C₆H₁₄Cl₄CoP₂ in P2₁/c was studied in SevenNet-0+D3(BJ) (machine-learned potential), where its B_0 equals 16 GPa.